DFT results

When NiAs2 (nickel diarsenide) in Fm-3m is calculated with GGA-PBEsol, the total magnetic moment per atom is 0.00 Bohr magnetons per atom.
We ran r²SCAN on Ca2AcSbO6 in Pc and found that its mean atomic volume is 14.0 Å³/atom.
When TeS in P3221 is calculated with r2SCAN, of the electrons alone, the birefringence magnitude is 0.645 and the index of refraction is 3.210.
When SrLaO2Br in Cmcm is calculated with HSE, the theoretical bandgap energy is 4.36 eV.
When W2Re2Al11 in P-1 is calculated with r²SCAN, the D_calc is 7.48 g/cm3, the energy relative to competing phases is 16 meV per atom, the cohesive energy E_c is 4.98 eV/atom and the DOS at E_F is 0.13 per eV per atom.
When Cs2TaO3F in I4mm is calculated with r2SCAN+rVV10, the total magnetic moment per atom is 0.00 Bohr magnetons per atom.
When BP5 in Amm2 is calculated with r²SCAN, the theoretical bandgap energy is 0.00 eV.
We ran r²SCAN on Li7CaGe2 in R-3m and found that its mean atomic volume is 17.9 Å³/atom.